Simulation summary

When Sr2CoMoO6 (P21/c, #14) is calculated with r2SCAN+U, the elastic constant C46 is 0.7 GPa.
When SrCoGe2O6 (C2/c) is calculated with r2SCAN+U, the elastic constant C46 is 0.4 GPa.
We ran r2SCAN on Y4AgS2 (Cmcm, #63) and found that its elastic constant C11 is 125 GPa, its elastic constant C12 is 65.2 GPa, its elastic constant C13 is 39.0 GPa, its elastic constant C22 is 117 GPa, its elastic constant C23 is 50.1 GPa and its elastic constant C33 is 138 GPa.
When ZnIn2Te3S (P1, #1) is calculated with r2SCAN+rVV10, the elastic constant C45 is 0.2 GPa, the elastic constant C46 is 0.3 GPa and the elastic constant C56 is 0.2 GPa.
When ordered PbZr0.5Ti0.5O3 (P4mm, #99) is calculated with r2SCAN, the elastic constant C11 is 252 GPa, the elastic constant C12 is 74.5 GPa, the elastic constant C13 is 82.5 GPa, the elastic constant C33 is 98.3 GPa, the elastic constant C44 is 34.6 GPa and the elastic constant C66 is 73.9 GPa.
When Ag2SbAsSe4 (Imma, #74) is calculated with r2SCAN, the elastic constant C11 is 97.9 GPa, the elastic constant C12 is 57.2 GPa, the elastic constant C13 is 43.8 GPa, the elastic constant C22 is 93.7 GPa, the elastic constant C23 is 49.2 GPa and the elastic constant C33 is 111 GPa.
When Y4Mg2C (Cmmm, #65) is calculated with r2SCAN, the elastic constant C44 is 50.7 GPa, the elastic constant C55 is 45.2 GPa and the elastic constant C66 is 52.5 GPa.
We ran r2SCAN on Sc2Pt3Al5 (Cmc21, #36) and found that its elastic constant C44 is 29.3 GPa, its elastic constant C55 is 51.0 GPa and its elastic constant C66 is 54.3 GPa.
We ran r2SCAN on ZrTi2S (Cmcm, #63) and found that its elastic constant C44 is 75.0 GPa, its elastic constant C55 is 100 GPa and its elastic constant C66 is 95.0 GPa.
When Ca2Au4Zn3In (P-4m2, #115) is calculated with r2SCAN (remark: elastically unstable), the elastic constant C11 is 69.5 GPa, the elastic constant C12 is 75.6 GPa, the elastic constant C13 is 79.7 GPa, the elastic constant C33 is 115 GPa, the elastic constant C44 is 22.8 GPa and the elastic constant C66 is 19.6 GPa.
When Mg2RuH4 (Cmcm, #63) is calculated with r2SCAN, the elastic constant C11 is 97.7 GPa, the elastic constant C12 is 62.5 GPa, the elastic constant C13 is 31.9 GPa, the elastic constant C22 is 128 GPa, the elastic constant C23 is 39.9 GPa and the elastic constant C33 is 149 GPa.
We ran r2SCAN on Zr3Mn8Al (Cm) and found that its elastic constant C46 is -8.2 GPa.
We ran r2SCAN on PtCu6 (R-3m, #166) and found that its elastic constant C11 is 280 GPa, its elastic constant C12 is 136 GPa, its elastic constant C13 is 109 GPa, its elastic constant C33 is 313 GPa, its elastic constant C44 is 34.4 GPa and its elastic constant C14 is 49.3 GPa.
We ran r2SCAN on Y2Pd3Au3 (R32, #155) (remark: elastically unstable) and found that its elastic constant C11 is 108 GPa, its elastic constant C12 is 144 GPa, its elastic constant C13 is 109 GPa, its elastic constant C33 is 127 GPa, its elastic constant C44 is 35.6 GPa and its elastic constant C14 is 39.8 GPa.
We ran r2SCAN on La2PtAu2 (C2/m) and found that its elastic constant C46 is -2.6 GPa.
When ZnCo(HPO3)2·5H2O (P-1, #2) is calculated with r2SCAN+U, the elastic constant C44 is 13.6 GPa, the elastic constant C55 is 12.8 GPa, the elastic constant C66 is 5.0 GPa, the elastic constant C14 is 1.5 GPa, the elastic constant C15 is -1.9 GPa and the elastic constant C16 is 2.5 GPa.